Within r2SCAN, Hf substituting for Zr (site 1 of 2) in Zr2WTi2C5 (space group R3m) (1 in 8) is found to have a substitution energy of -0.24 eV.
Within PBEsol, N substituting for C in MgZr3C2 (space group P63/mmc) (1 in 12) is found to have a substitution energy of -2.10 eV.
N on the C site (N_{C}) (site 1 of 3) in Nb2V2C3 (space group R3m) (1 in 12) was studied in HSE06, where its substitution energy equals -1.05 eV.
Within SG4, Zn on the Cu site (Zn_{Cu}) (5-fold site) in LaCu2SnSb (space group Cmme) (1 in 12) (remark: doubtful: it includes the strain energy of another functional's geometry) is found to have a substitution energy of 0.56 eV.